ordered Hf₀.₅Zr₀.₂₅Ti₀.₂₅O₂ in P2/m, #10, +1.5% [001] uniaxial strain by r²SCAN (remark: doubtful) -> electron effective mass m* 1.64 m_e
ordered Ga₀.₅Al₀.₅Sb₀.₂₅P₀.₂₅As₀.₅ in Aem2, #39, under biaxial strain of -4.5% in the (010) plane, other dimensions fixed by r²SCAN -> electron effective mass m* 0.23 m_e
ordered Cd₀.₅Hg₀.₅Br₂ in P4̄m2, #115 by r2SCAN+rVV10 -> electron effective mass m* 0.31 m_e
Na₃InF₆ in Fm3̄m, #225 by r²SCAN -> electron effective mass m* 0.58 m_e
Sn₃HfTi₂O₉ in P4mm, #99 by r²SCAN -> electron effective mass m* 1.17 m_e
In2Ga6Se5S3 in P3m1 by PBE+D3(BJ) -> electron effective mass m* 0.13 m_e
SrPbTi₂O₆ in P4/mmm, #123, (001) plane strained biaxially by -1% by r²SCAN (remark: doubtful) -> electron effective mass m* 0.66 m_e
Pb₂SnTiO₆ in P4mm, #99 by PBE+U -> electron effective mass m* 0.51 m_e
MgCdZnS3 in P3m1, +2.4% biaxial strain in the (0001) plane, other dimensions held by r2SCAN+D3(BJ) -> electron effective mass m* 0.20 m_e
GeS, nanosheet, both in-plane lattice constants changed by +1.2% by revPBE (remark: doubtful) -> electron effective mass m* 0.70 m_e
Cs₂O in R3̄m, #166 by PBE -> electron effective mass m* 0.38 m_e
alpha-CsPbBr₃ by r²SCAN -> electron effective mass m* 0.23 m_e
HfWO₅ in Pmn2₁, #31 by LDA -> electron effective mass m* 0.60 m_e
K₂BiAsSnS₆ in P3, #143, under biaxial strain of +3% in the (0001) plane, other dimensions fixed by LDA -> electron effective mass m* 0.75 m_e
ordered Si₀.₇₅Ge₀.₂₅O₂ in C2, #5 by PBEsol -> electron effective mass m* 0.60 m_e
MgSnS₂ in P4/nmm, #129 by GLLB-SC -> electron effective mass m* 0.66 m_e
Zn₂Ta₂O₇ in Fd3̄m, #227 by LDA -> electron effective mass m* 0.27 m_e
HfZrSn2S8 in Pm, +2% biaxial strain in the (001) plane, other dimensions held by r2SCAN+D3(BJ) -> electron effective mass m* 0.81 m_e
Ag₂LiCl₂Br in P3m1, #156, (0001) plane strained biaxially by +1.5% by GLLB-SC -> electron effective mass m* 0.33 m_e
InAlO3 in R3c, +1% biaxial strain in the (10-10) plane by LDA -> electron effective mass m* 0.27 m_e
ordered Ga₀.₅Al₀.₅N in P3m1, #156, (0001) plane strained biaxially by +0.8% by PBEsol -> electron effective mass m* 0.24 m_e
ordered Ge₀.₅Si₂.₅N₄ in I4̄, #82, (110) plane strained biaxially by -1% by PBEsol -> electron effective mass m* 0.62 m_e
GaB₃SbAs₃ in Ima2, #46 by PBE (remark: doubtful: the gap is so narrow that the bands may be inverted) -> electron effective mass m* 0.23 m_e
Sb₂STe₂ in R3m, #160 by PBE+D3(BJ) (remark: doubtful) -> electron effective mass m* 0.16 m_e
Pd₃Nb₂Se₈ in Pbam, #55 by revPBE -> electron effective mass m* 0.51 m_e
Si₃CO₈ in C2, #5 by PBE -> electron effective mass m* 0.53 m_e
GeO in Cmc2₁, #36, under an applied pressure of 2 GPa by rev-vdW-DF2 -> electron effective mass m* 0.35 m_e
K₃SbS₄ in I4̄3m, #217 by AM05 -> electron effective mass m* 0.55 m_e
zincblende GaP in F4̄3m, #216, (001) plane strained biaxially by -1.2% by RPBE+D3 (remark: doubtful) -> electron effective mass m* 0.31 m_e; vs lab value: unstrained GaP (F-43m): electron mass 0.34 m_e (300 K, optical)
Ag₂SiTeO₆ in R3, #146, (0001) plane strained biaxially by +1.2% by LDA (remark: doubtful: the gap is so narrow that the bands may be inverted) -> electron effective mass m* 0.25 m_e
Ga₂In₃BN₆ in Cm, #8 by PBE -> electron effective mass m* 0.09 m_e
Ca₃SnI₈ in P3m1, #156 by LDA -> electron effective mass m* 0.37 m_e